Calculations on 2H-CuYO2 ((10-10)-plane biaxial strain: -1.6%) with DFT-HSE06 yield a calculated minimum direct energy gap of 4.046 eV.

With DFT-PBEsol, we obtain for calcium trisulfide (CaS3) (space group Aea2) ((001)-plane biaxial strain: -1.5%) an E_strained − E_unstrained of 2.204 meV/atom and an average in-plane stress (tensile positive) of -1.105 GPa.

With PET-MAD-S 1.6 (machine-learned potential), we obtain for SnGa2CdAs4 (space group I-42m) a G_VRH of 30.29 GPa, a polycrystalline Young's modulus (Hill) of 77.32 GPa, a stiffness matrix element C11 of 83.49 GPa, a stiffness matrix element C12 of 43.74 GPa, a stiffness matrix element C13 of 44.49 GPa and a stiffness matrix element C33 of 86.01 GPa.

With DFT-r2SCAN, we obtain for CaSnSe2 (space group P4/mmm) a density of 4.899 g cm⁻³, a mean nearest-neighbour distance of 2.992 angstrom, a lattice parameter a of 4.236 angstrom, a lattice parameter c of 5.984 angstrom and an avg. NN distance at the Se site (6 neighbors) of 2.994 angstrom.

Calculations on V3Mo3Ge2Si (space group P-62m) with SevenNet-0 (machine-learned potential) yield a stiffness matrix element C44 of 50.85 GPa, a Poisson's ratio νH in the Hill approximation of 0.413, a longitudinal sound velocity vl (polycrystalline) of 5.614 km/s, a speed of sound (shear waves, polycrystal) of 2.161 km/s and a Debye temperature (elastic) of 297.5 K.

With r2SCAN+D3(BJ), we obtain for Cd2YSbO6 (space group R3) (remark: without LO-TO splitting) a maximum zone-center phonon frequency (no LO-TO splitting) of 720 cm⁻¹.

Calculations on chalcopyrite silver gallium telluride (shear strain of +2.4% between the [100] and [001] directions) with DFT-HSE06 yield a mean nearest-neighbour distance of 2.678 angstrom, a shortest Ag–neighbor distance in the first coordination shell of 2.798 angstrom and a maximum first-shell bond length around silver of 2.802 angstrom.

With DFT-HSE06, we obtain for Zn2Pd2MgBa (space group P-3m1) ((11-20)-plane biaxial strain: +0.5%) a lowest zone-center optical phonon frequency (negative if imaginary) of 56.10 cm⁻¹.